Computed values

stannite-type copper cobalt tin selenide, copper-site mercury, 1 in 8 by r2SCAN meta-GGA → energy of substitution 0.73 eV
Zr₅Ga₂Sb (Fmmm) by vdW-DF2 → electronic DOS in a window of about ±0.4 eV centered on the Fermi energy 1.157 states/eV per atom
magnesium oxide (Ibam), neutral oxygen vacancy (site 1 of 3), 48-atom cell, Mg-rich by HSE06 hybrid DFT (remark: doubtful: it includes the strain energy of another functional's geometry) → formation energy E_f 1.08 eV
ordered Mg₀.₃₇₅Zn₀.₆₂₅O (Fmm2), magnesium-site gold (site 2 of 2), 1 in 6 by PBEsol+SOC → total magnetization of the cell 0.910 Bohr magnetons, largest single-site spin moment (m_max) 0.395 Bohr magnetons, largest magnitude of the atomic orbital moment μL 0.199 Bohr magnetons
Pd₅AgSi (P4/mmm), silver-site cadmium, 1 in 4 by rev-vdW-DF2 → electronic DOS in a window of about ±0.4 eV centered on the Fermi energy 0.537 states/eV per atom
Ta₂V₂C₃ (P1̄) by GGA-PBEsol → mean atomic volume 11.1 A^3/atom
C1b MnRhSb(110), 4.2 Å film by PBEsol+DMFT → largest persistent d-electron local moment in the paramagnet 4.039 Bohr magnetons, largest instantaneous d-shell magnetic moment 4.118 Bohr magnetons
SrRu2Ge2 (Fddd) by PBEsol+DMFT → calculated bandgap 0.00 eV
Ba₆Sr₂Pd (Fm3̄m) by r²SCAN+SOC → formation enthalpy -0.15 eV per atom
Hf₅Co₄Pd (P4/mmm) by PBEsol+SOC → electronic DOS in a window of about ±0.2 eV centered on the Fermi energy 1.004 states/eV per atom, largest single-site spin moment (m_max) 0.745 Bohr magnetons, largest magnitude of the atomic orbital moment μL 0.055 Bohr magnetons
Sc3GeTe2 (C2/c), Ni substituting for Ge, 1 in 6 by HSE06 hybrid DFT → electronic DOS in a window of about ±0.4 eV centered on the Fermi energy 0.295 states/eV per atom
BaY₂S₃(101̄0) (P3̄m1), 10.3 Å film by HSE06 hybrid DFT → electronic DOS in a window of about ±0.2 eV centered on the Fermi energy 0.348 states/eV per atom